Crystal	Case	Functional	Remark	Thermodynamic transition level ε(+2/+1) referenced to the valence band maximum of monoclinic HfO2 [eV]
Si on Hf's site near the interface of monoclinic HfO2(001) on amorphous SiO2	1.3 Å into monoclinic HfO2 from interface 1, site bonded to 7 O	r2SCAN	one site in one model; a metastable level in HSE06; involves a charge at which the stack's own anions bond to each other; the same calculation in HSE06 missed its lab check	0.36